{"compound": "intermediate of the gas-phase ligand exchange Cu(iPr-amd) + AlH(CH3)2 → CuH + Al(iPr-amd)(CH3)2", "system": "singlet, with both the old and the new bonds; iPr-amd: N,N'-diisopropylacetamidinate", "method": "r²SCAN-D4//ωB97X-D3(BJ)", "remark": "not checked against measurements", "relative enthalpy at 298 K (vs. separated reactants) [kJ/mol]": -285.0}
{"compound": "a-SiO₂ (4.1 OH/nm²)", "system": "HfCl4 adsorbed on a full inhibitor layer of dichlorodimethylsilane (bound by SiMe2Cl2 + H* → SiC2H6Cl* + HCl; 2.8 per nm²), less one molecule per cell,, A = 1.45 nm² per cell", "method": "transition-state theory on rev-vdW-DF2//r²SCAN+rVV10", "remark": "not checked against measurements; one patch of a glass that a learned potential made; the slab has a lower form; with estimated vibrations", "kB T² d ln k_des/dT for molecular desorption at 250 °C [eV]": 0.67, "common logarithm of k_des in s⁻¹ for the molecularly adsorbed species leaving intact at 150 °C": 9.6, "common logarithm of k_des in s⁻¹ for the molecularly adsorbed species leaving intact at 250 °C": 11.2, "common logarithm of k_des in s⁻¹ for the molecularly adsorbed species leaving intact at 350 °C": 12.2}
{"compound": "FE KNbO₃ (tetragonal, P4mm, (001) orientation) between the Ni-terminated faces of two NiAl(001) electrodes shorted together", "system": "single-domain NbO₂-terminated slab, 17 cation layers thick, CsCl-type NiAl constrained to the slab's in-plane lattice, abrupt contacts", "method": "PBEsol on r²SCAN+rVV10 geometries", "remark": "the same calculation in HSE06 missed its lab check; sensitive to the k-mesh; carriers spilled into the film in r2SCAN+rVV10, so barriers and fields reflect a pinned band edge, not the interface", "n-type SBH (polarization away from the interface) [eV]": -0.10, "φBn at the interface where P points from the film into the electrode [eV]": -0.45, "hole Schottky barrier height with polarization pointing away from the interface [eV]": 1.65, "p-type SBH (polarization into the interface) [eV]": 2.00}
{"compound": "elemental silicon", "system": "C_Si-Sn_Si, charge 0, atom: Si with 1 C at 1.98 Å and 3 Si at 2.38 to 2.41 Å, 2.0 Å from the defect", "method": "PBEsol ΔSCF on r²SCAN geometries", "remark": "such values missed their lab check; one k-point can split like atoms by about 0.3 eV; the frozen core may make Si's shifts 10 to 20% too large", "Si 2p core-level shift relative to the perfect crystal [eV]": 0.55}
{"compound": "bare Ru(0001) surface", "system": "Cl atom (bonded to Hf) of intact adsorbed HfCl4, areal coverage of 0.99 per square nanometer", "method": "RPBE ΔSCF on r²SCAN+rVV10 geometries", "remark": "not checked against measurements", "ΔBE(Cl 2p3/2) vs. Cl bonded to Hf in HfCl₄(g) (adsorbate-free surface work function Φ added) [eV]": -2.85}
{"compound": "bare W(110) surface", "system": "C atom (in C6H15O3Si; bonded to 2 H, O and C; C-O 1.44 Å, C-C 1.51 Å; one of 2 alike) of reacted Si(OEt)4 (split into C6H15O3Si (on W) and C2H5O (on W)), areal coverage of 0.88 per square nanometer", "method": "PBEsol ΔSCF on r²SCAN+rVV10 geometries", "remark": "not checked against measurements; other products may be lower", "core-level C 1s binding-energy shift (relative to C bonded to 2 H, O and C in gaseous Si(OEt)4, after adding the adsorbate-free surface's work function) [eV]": -0.84}
{"compound": "N on O's site in amorphous In-Ga-Zn oxide (In:Ga:Zn = 1:2:1)", "system": "at an O site originally bonded to Ga at 1.85 Å, Zn at 1.94 Å, In at 2.27 Å", "method": "DD-PBE0", "remark": "a learned potential made the glass; not checked against measurements, and a related check on crystals missed; a single hole may be bound too weakly; one site in one model", "(0/+1) thermodynamic transition level below the conduction band edge [eV]": 2.06, "(-1/0) thermodynamic transition level below the conduction band edge [eV]": 1.00, "(0/+1) thermodynamic transition level above the valence band edge [eV]": 1.75, "(-1/0) thermodynamic transition level above the valence band edge [eV]": 2.81}
{"compound": "MoF₆ on substrate-free monolayer h-BN", "system": "0.74 intact molecules per nm²", "method": "RPBE-D3//r²SCAN+rVV10", "remark": "not checked against measurements", "binding energy to the surface (negative if bound) [eV]": -0.27}
{"compound": "clean, atomically smooth (110) surface of body-centered cubic molybdenum", "system": "(1×1) surface cell", "method": "r²SCAN", "change in the topmost interlayer distance, relative to its unrelaxed value [%]": -4.9}
{"compound": "F-covered GaN(10-10) at a coverage of 6.1 F atoms/nm², starting from the clean surface", "system": "surface area of 0.99 nm² per cell", "method": "r²SCAN+rVV10", "remark": "a rebuilt layer, which a real surface needn't reach; from a provisional projection", "bond-averaged F-Ga ICOHP for added F atoms with Ga coordination number 2 [eV]": -4.20, "ICOBI bond index of the F–Ga bonds, averaged over added F with Ga coordination number 2": 0.38}
{"compound": "zinc monoselenide", "space_group": "F-43m, No. 216", "system": "30° Shockley partials, b = 1/6⟨112⟩, line direction ⟨110⟩, slip plane (111), lowest-energy core found, periodic dislocation dipole, core separation 19 Å", "method": "r²SCAN", "remark": "not checked against measurements", "min. bond angle (Zn core) [deg]": 94, "maximum bond angle at the Zn core [deg]": 125, "lowest Voronoi volume change per atom with respect to the bulk, Zn core [%]": -2.3, "most positive relative deviation of an atom's Voronoi cell volume from its bulk value at the Zn core [%]": 14.5}
{"compound": "amorphous InGaZnO4 of low density (5.24 g/cm³)", "system": "In atom (neighbours O at 2.10, 2.10, 2.11 and 2.15 Å; H at 1.85 Å; nearest metal Zn at 3.25 Å; 1.85 Å from the defect) at interstitial H (charge -1; as H on metal; nearest metals In at 1.9 Å, In at 2.1 Å, Ga at 3.1 Å, Zn at 3.3 Å and Zn at 3.5 Å)", "method": "HSE06 ΔSCF on r²SCAN geometries", "remark": "not checked against measurements; a learned potential made the glass; usually not the lowest form at this charge; without the cell's charged background, about 0.2 eV higher per unit of positive charge", "XPS chemical shift ΔEb of the In 3d level relative to its mean in the defect-free film [eV]": -0.44}